Computed values

When gaseous InF2Br (name: bromodifluoroindium) is calculated with ωB97M-V//ωB97X-D3(BJ), the contribution of indium 5s atomic orbitals to the molecular orbital holding the excess electron in the relaxed anion is 45 %, the contribution of indium 5p atomic orbitals to the molecular orbital holding the excess electron in the relaxed anion is 19 %, the contribution of bromine 4p atomic orbitals to the molecular orbital holding the excess electron in the relaxed anion is 16 %, the contribution of fluorine 2p atomic orbitals to the molecular orbital holding the excess electron in the relaxed anion is 13 %, the fraction of the relaxed anion's excess-electron orbital outside the occupied free-atom shells is 7 % and the excess-electron orbital RMS radius (optimised anion) is 2.0 Å. When an O atom (bonded to 2 In and 1 Zn; 3.37 Å from the defect) at interstitial H (charge -1; as a hydroxyl; nearest metals Zn at 2.3 Å, In at 2.5 Å, Zn at 2.5 Å, In at 2.6 Å and Ga at 2.7 Å) in amorphous indium gallium zinc oxide with an atomic ratio of In:Ga:Zn = 2:1:2 is calculated with LAK on r2SCAN geometries (remark: such values missed their lab check; a learned potential made the glass; it may ionize in a larger cell; metals trap two of the electrons, and in HSE06 such forms are almost never as stable as charge +1; includes a lasting rearrangement of the glass), the NQCC C_Q for ¹⁷O is -1.90 MHz. We ran rev-vdW-DF2//r2SCAN+rVV10 on the reaction Ru(tmm)(CO)3 → Ru(tmm)(CO)2* + CO* (Ru(tmm)(CO)3 = tricarbonyl(trimethylenemethane)ruthenium) at a full inhibitor layer of benzenethiol (bound by PhSH → C6H5* + S* + ½ H2; 1.9 per nm²), less one molecule per cell, on Ru (0001), bare (lateral cell area: 1.57 nm²) (remark: not checked against measurements) and found that its reaction energy to the adsorbed products, relative to the separated reactants is -3.49 eV. We ran r2SCAN+rVV10 on the reaction O-TaCl4* + BH3 → O-TaHCl3* + BH2Cl (ligand swap with a co-reactant; following O-H* + TaCl5 → O-TaCl4* + HCl; the grafted Ta is bonded to one O and one OH of the surface) on α-cristobalite SiO2(101) terminated by 4.9 non-geminal single silanol groups per nm² (1.63 nm² slab cell) (remark: the saddle may be that of another motion) and found that its ZPE shift of the forward reaction barrier, from the adsorbed state is -0.11 eV and its zero-point vibrational contribution to the energy of the activated complex, relative to the separated reactants is 0.04 eV. When the reaction N-AlMe(OiPr)* + NH3 → N-Al(NH2)(OiPr)* + CH4 (co-reactant's ligand exchange; following N-H* + AlMe2(OiPr) → N-AlMe(OiPr)* + CH4; the grafted Al is bonded to one N and two NH2 of the surface) on β-Si3N4(0001) terminated with 6.0 NH2 and 6.0 NH groups per nm² (1.50 nm² slab cell) is calculated with HSE06-D3(BJ)//r2SCAN+rVV10 (remark: not checked against measurements), the precursor-state adsorption energy before reaction (negative = bound) is -0.37 eV, the energy of reaction between isolated reactants and isolated products is -0.83 eV, the ΔE_rxn from the separated reactants to the adsorbed products, prior to desorption is -1.00 eV and the energy needed to release the adsorbed product into the gas phase is 0.17 eV. When the gas-phase reaction WO3 → WO2 + O is calculated with a collision-limit estimate on CCSD(T)//PBE0-D3(BJ) with Lindemann falloff (remark: not checked against measurements; the products need a change of spin), the log10 of the upper limit to the rate constant in s⁻¹ at 300 °C in 100 Pa of N2 is -38.8. When a single molybdenum adatom on W(110) whose surface layer is a quarter Bi is calculated with r2SCAN+rVV10 (remark: the adatom is metastable, as it's lower once it enters or rearranges the surface; the added element's arrangement is assumed), the nearest-neighbour distance to W at the preferred adsorption site is 2.43 Å, the vertical adatom height in the most favourable adsorption site, referenced to the clean surface's outermost atom is 0.70 Å, the Bader charge at the lowest-energy site is -0.10 e and the absolute Hirshfeld spin moment of the adatom at its most stable site is 0.00 Bohr magnetons. When Li on Si's site in diamond cubic Si in Fd-3m is calculated with r2SCAN with HSE06 band edges, the charge-state transition level (+/0) referenced to the VBM is 0.27 eV, the charge-state transition level (+/0) under the CBM is 0.87 eV, the charge-state transition level (0/-) referenced to the VBM is 0.71 eV and the charge-state transition level (0/-) under the CBM is 0.43 eV. As measured, Si (Fd-3m) has a defect level below the conduction band of 0.033 eV (for Li, shallow donor). As measured, Si (diamond, Fd-3m) has a defect level below the conduction band of 0.033 eV (for Li, donor). When gaseous InH2(OiPr) (name: dihydrido(isopropoxo)indium) is calculated with PBE0-D3(BJ)//ωB97X-D3(BJ) (remark: not checked against measurements), the VIE is 9.16 eV, the adiabatic ionization energy (AIE) is 8.40 eV, the EA_vert is 0.21 eV, the AEA is 0.75 eV and the vertical photodetachment energy of the anion is 1.56 eV. When polar orthorhombic (Pca21) ZrO2 with La on 12.5% of the cation sites, Ge on 6.25% of the cation sites and compensating vacancies on 3.12% of the O sites (stress-free, one quasi-random Zr26La4Ge2O62 cell) is calculated with HSE (remark: not checked against measurements; the polar phase is strongly distorted; a more distorted form of the stress-free polar phase is lower), the mean high-frequency relative permittivity is 4.48. We ran optB88-vdW//rev-vdW-DF2 on CH3O adsorbed on Co/Si-terminated CoSi(100) (simulation cell of 1.17 nm² in the surface plane) (remark: not checked against measurements; the surface itself rearranges; at best metastable in rev-vdW-DF2) and found that its mean formation energy per adsorbate at 8.5 per nm², referenced to CH4(g), H2O(g) and H2(g) is 0.29 eV, its mean formation energy per adsorbate at 10.2 per nm², referenced to CH4(g), H2O(g) and H2(g) is 0.54 eV and its mean formation energy per adsorbate at 11.1 per nm², referenced to CH4(g), H2O(g) and H2(g) is 0.70 eV. We ran RPBE//r2SCAN+rVV10 on the reaction SiH2Cl2(g) → SiHCl2* + H* (dissociative adsorption) at the two atoms of one dimer (bare Ge and bare Ge) on clean Ge0.875Sn0.125(001)-(2×1) surface, pseudomorphically strained to Ge (−1.9% strain) (2.56 nm² slab cell) (remark: r2SCAN+rVV10 missed its lab check on barriers; one random arrangement of the alloy) and found that its activation energy from the adsorbed state is 0.52 eV, its ETS − E(separated reactants) is 0.77 eV, its reverse barrier is 1.55 eV and its overall activation energy, largest rise from any state to a later one is 0.77 eV. We ran ωB97M-V/SMD//B3LYP-D4 on the aqueous oxidation of the Si-Sn bond of Si(OH)3-SnH3 (a cluster model of SiGeSn) by peracetic acid (3 further explicit waters, etchant at 1 mol/L, multistep oxidation) (remark: this method missed its lab check) and found that its ΔG of the product complex vs. separated reactants (25 °C) is -461.7 kJ/mol. We ran r2SCAN-D4/SMD//B3LYP-D4 with no outer waters on the aqueous conversion of [Hf(HPO4)(OH)3(H2O)2]⁻ (distorted octahedral, singlet, ligand bound by 1 phosphoryl O, protonated at phosphoryl O) to [Hf(HPO4)(OH)3(H2O)]⁻ (octahedral, singlet, ligand bound by 2 phosphoryl O, protonated at phosphoryl O) (balanced by liquid water; ligand, in any protonation state: phosphate) (remark: not checked against measurements) and found that its standard Gibbs energy change (ΔG°, 25 °C) is 8.8 kJ/mol. We ran ωB97X-D3(BJ) on gaseous ZrEtCl2⁻ (singlet, rearranged, anion of: dichloro(ethyl)zirconium) (remark: a ground state's spin is unsure) and found that its Hirshfeld charge q(Zr) is 0.06 e and its Hirshfeld (stockholder) charge of each Cl atom is -0.35 e. When hafnium on the aluminum site in Al7BN8 in Cm (ordered alloy, 4b site with 4 N nearest neighbors at an average distance of 1.90 Å, under the growth conditions most favorable for the defect, Δμ_Hf = -1.79 eV and Δμ_Al = -1.22 eV relative to the elemental phases) is calculated with r2SCAN with HSE06 band edges (remark: the host itself is unstable; the chemical potentials are unsure; an unsure finite-size correction; not checked against measurements), the defect formation energy at the valence band maximum (q = -4) is 22.70 eV. We ran ωB97M-V//ωB97X-D3(BJ) on the gas-phase dissociation GeHMeCl⁺ → GeHCl + CH3⁺ (remark: not checked against measurements) and found that its reaction energy for dissociation at 0 K is 4.08 eV. When AlH2I adsorbed on Cu(111) is calculated with rev-vdW-DF2, the change in zero-point vibrational energy (ZPVE) upon adsorption is 0.03 eV, the q_Bader(ads) is 0.27 e, the ΔΦ_ads at an area of 0.9 nm² per adsorbate is -0.12 eV and the highest harmonic vibrational frequency of the adsorbate is 1883 cm⁻¹. We ran BEEF-vdW on rev-vdW-DF2 geometries on an ordered monolayer of the thiol C12H10S (R-SH → RS* + ½ H2, R = biphenyl-4-yl) on bare (111)-oriented gold surface (remark: this kind of calculation missed its lab check; without the metal adatoms that real thiolates bind; without the herringbone reconstruction) and found that its coverage Γ of lowest E per molecule (tested at 3.43, 3.92 and 4.58) is 3.43 molecules/nm². When Al5W in P6322 (r²SCAN geometry) is calculated with r2SCAN+SOC, the Sharvin conductance per unit area through the (0001) plane is 0.273 ×10¹⁵ S/m², the Sharvin conductance per unit area through the (10-10) plane is 0.321 ×10¹⁵ S/m², the Sharvin conductance per unit area through the (11-20) plane is 0.327 ×10¹⁵ S/m² and the Sharvin conductance per unit area through the (10-11) plane is 0.307 ×10¹⁵ S/m². When the molybdenum interstitial in tantalum carbide in Fm-3m is calculated with optB86b-vdW on r2SCAN geometries (remark: not checked against measurements), the heat of solution of Mo from bulk molybdenum is 10.63 eV. When the reaction Ga(CH3)3(g) → Ga(CH3)2* + CH3* (dissociative adsorption; Ga(CH3)2 goes to the N atom and CH3 to the In atom) at two bonded surface atoms (bare In and bare N) on clean InN(10-10) (1.61 nm² cell) is calculated with rev-vdW-DF2//r2SCAN+rVV10 (remark: not checked against measurements), the precursor-state adsorption energy before reaction (negative = bound) is -1.52 eV and the E_rxn (product vs. separated reactants) is -2.26 eV. We ran r2SCAN+rVV10 on intralayer C interstitial in free-standing monolayer 1T-SnS2 (remark: the same atoms are lower as another defect; such values missed their lab check) and found that its charge-state transition level (-/2-) referenced to the VBM is 2.62 eV, its charge-state transition level (-/2-) under the CBM is -0.66 eV and its Fermi-level position of the -1/-2 charge-state transition, with the vacuum level as zero is -4.50 eV. When V_Ta-V_Si divacancy in ditantalum silicide in I4/mcm is calculated with r²SCAN (remark: this method missed its lab check on diffusion in compounds), the effective energy of formation of the defect at 300 °C, stoichiometric crystal is 5.27 eV. When a Pca2_1 ZrO2 (100) slab in vacuum (6 cation layers) (polar axis ∥ c, double-sided HF adsorption at 2 per 26 Å² per face) is calculated with r2SCAN+rVV10 (remark: not checked against measurements; sensitive to the arrangement of H), the magnitude of the vacuum-level step across the film is 0.00 eV and the shift in bulk-based ionization potential from the bare-slab value (averaged over both surfaces) is -0.17 eV. We ran rev-vdW-DF2//r2SCAN+rVV10 on the reaction I(g) → I(surface) on initially clean NiSi(010) (Pnma setting, b the shortest axis) after adsorption of 7.1 I/nm² (lateral cell area of 1.13 nm²) (remark: not checked against measurements; a rebuilt layer, which a real surface needn't reach; the starting surface has a lower form) and found that its ΔEr averaged over coverage from 0 to this value is -2.55 eV. When a Zn atom (bonded to 4 O; 2.47 Å from the defect) at interstitial H (charge +1; as a hydroxyl; nearest metals Zn at 2.3 Å, Zn at 2.5 Å, In at 2.6 Å, Zn at 2.9 Å and In at 2.9 Å) in amorphous indium-zinc oxide (1:1 In:Zn) is calculated with r²SCAN (remark: such values missed their lab check; a learned potential made the glass), the electric quadrupole interaction constant C_Q(⁶⁷Zn) is 22.9 MHz and the asymmetry ηQ of the quadrupole coupling tensor is 0.64. When an O atom (bonded to 1 In, 1 Ga and 1 Zn at 1.88 to 2.05 Å) in amorphous InGaZnO4 of low density (5.53 g/cm³) (defect-free, quenched sample 7) is calculated with r2SCAN with semicore states (remark: such values missed their lab check; a learned potential made the glass; the sign means little, as η is near 1), the NQCC C_Q for ¹⁷O is -4.68 MHz. We ran r²SCAN on an O atom (bonded to 2 In, 1 Ga and 1 Zn; 3.99 Å from the defect) at an O vacancy (charge 0; the missing O was bonded to 1 Ga and 2 Zn; nearest metals Zn at 1.5 Å, Ga at 1.6 Å, Zn at 1.8 Å, Zn at 3.4 Å and In at 3.6 Å) in amorphous indium gallium zinc oxide with an atomic ratio of In:Ga:Zn = 1:1:4 (remark: such values missed their lab check; a learned potential made the glass) and found that its NQCC C_Q for ¹⁷O is 3.50 MHz and its asymmetry ηQ of the quadrupole coupling tensor is 0.54. We ran PBEsol (partly with r2SCAN force constants) + T-matrix and Boltzmann transport on arsenic on the oxygen site in wurtzite beryllium oxide in P63mc (direction-averaged, q = -1, n_def = 1e20 cm⁻³, carrier-phonon scattering not included) (remark: the same calculation in r2SCAN missed its lab check on dopants that give free carriers; the change in the bonds probably reaches beyond the atoms calculated) and found that its κ_lat at room temperature with the defects modeled as pure mass disorder is 188 W/(m·K). When the gas-phase ion-pair formation e⁻ + AlMe(O2CH) → Al(O2CH)⁺ + CH3⁻ + e⁻ is calculated with ωB97M-V//ωB97X-D3(BJ) (remark: not checked against measurements), the thermodynamic threshold energy at 0 K is 10.00 eV. When CaBe2Ge2-type SrPd2Sb2 (r²SCAN geometry) is calculated with LAK, the Sharvin conductance per unit area through the (001) plane is 0.237 ×10¹⁵ S/m², the Sharvin conductance per unit area through the (100) plane is 0.472 ×10¹⁵ S/m², the Sharvin conductance per unit area through the (110) plane is 0.481 ×10¹⁵ S/m², the Sharvin conductance per unit area through the (101) plane is 0.448 ×10¹⁵ S/m² and the Sharvin conductance per unit area through the (111) plane is 0.465 ×10¹⁵ S/m².